Computed values

SnCuAg2 in Pmm2, +3% (010) biaxial strain | PBE+D3 | electronic DOS in a window of about ±0.2 eV centered on the Fermi energy: 0.278 states/eV per atom | average in-plane stress (tensile positive): 3.579 GPa
hcp Au in P63/mmc | LDA | electronic DOS in a window of about ±0.2 eV centered on the Fermi energy: 0.297 states/eV per atom | Fermi-surface average of vF: 12.93 10⁵ m/s